Cu1 Mg1 P4 Sn2 in I-4 was studied in r²SCAN, where its mean atomic volume equals 23 A^3/atom.
Within r²SCAN, Ca2MnPd3Sb4 in P-4m2 is found to have an elastic constant C11 of 91.8 GPa, an elastic constant C12 of 67.6 GPa, an elastic constant C13 of 70.8 GPa, an elastic constant C33 of 117 GPa, an elastic constant C44 of 15.3 GPa and an elastic constant C66 of 25.2 GPa.
Within r²SCAN, Bi1 C2 In1 Sc4 in P-6m2 is found to have a ΔHf of -0.7 eV/atom.
Within r²SCAN, Mn1 Nb1 Ti4 in C2/m is found to have a real relative permittivity (n² − k²) at 633 nm of 3.0 and an imaginary part of the dielectric constant at a wavelength of 633 nm of 27.
Within r2SCAN shifted to the HSE06 gap, Gd1 O4 Pr1 Rb2 in P-3m1 is found to have a RI (long-wavelength limit) of 1.86, an ion-clamped dielectric constant of 3.47, a RI at 589 nm of 1.90, a Δn (long-wavelength limit) of 0.075, a birefringence at a wavelength of 589 nm of 0.082 and an Abbe number (νd) of 36.
F6 Ge1 Hg1 in R-3 was studied in r²SCAN, where its r2SCAN band gap before spin-orbit correction equals 3.44 eV.
Within r²SCAN, NaCe2N3 in Immm is found to have a Ce–N nearest-neighbor distance of 2.32 Å and a Na–N nearest-neighbor distance of 2.38 Å.
Within r²SCAN, Al1 Au3 Ba4 in Pmm2 is found to have an elastic constant C44 of 13.1 GPa, an elastic constant C55 of 12.0 GPa and an elastic constant C66 of 11.3 GPa.